We ran r²SCAN+rVV10//rev-vdW-DF2 on the elementary step HCOOH* → CHOH* + O* on the Ru(10-15) surface precovered by 2.4 Me-amd nm⁻² (1.69 nm² cell, Me-amd: N,N'-dimethylacetamidinate) (remark: the same calculation in rev-vdW-DF2 missed its lab check on clean surfaces' barriers; the clean surface was searched harder than the layer; the clean surface's cell may differ in width) and found that its TS energy shift, covered minus clean surface, gas-referenced is 0.35 eV.